We ran r2SCAN with half a core hole on the O atom (of those within 4 Å) whose 1s level changes most at an O vacancy (charge 0) in a-Ga-Zn-O (cation ratio Ga:Zn = 1:1) (remark: such values missed their lab check; a learned potential made the glass; some sites include a lasting rearrangement of the glass) and found that its site-to-site scatter of the normalized first moment of the O K-edge absorption spectrum (1σ, 32 sites) is 0.22 eV, its centroid of the O K-edge X-ray absorption spectrum from 528 to 548 eV, broadened by 1 eV, aligned to the experimental peak of ZnO and averaged over the 10 O sites coordinated by 2 Ga and 1 Zn is 538.99 eV, its centroid of the O K-edge X-ray absorption spectrum from 528 to 548 eV, broadened by 1 eV, aligned to the experimental peak of ZnO and averaged over the 6 O sites coordinated by 2 Ga and 2 Zn is 539.16 eV, its mean O K-edge centroid energy for O bonded to 3 Ga (4 sites, 528–548 eV window, 1 eV broadening, calibrated against the experimental ZnO peak) is 539.20 eV, its centroid of the O K-edge X-ray absorption spectrum from 528 to 548 eV, broadened by 1 eV, aligned to the experimental peak of ZnO and averaged over the 6 O sites coordinated by 1 Ga and 2 Zn is 538.98 eV and its centroid of the O K-edge X-ray absorption spectrum from 528 to 548 eV, broadened by 1 eV, aligned to the experimental peak of ZnO and averaged over the 5 O sites coordinated by 1 Ga and 3 Zn is 538.92 eV.